Computed values

WC gives Al₃CoNi₂ [Cmmm] (at the lattice parameters of Ru₂CoAl₃) a magnetic moment per atom of 0.10 μB per atom.
SevenNet-0 (machine-learned potential) predicts that Hg3ZnSTe3 [R3m] (+5.4% shear strain between [11-20] and [0001]) has a ΔE vs. the undeformed cell of -3.133 meV per atom and a shear component of the stress tensor of 0.432 GPa.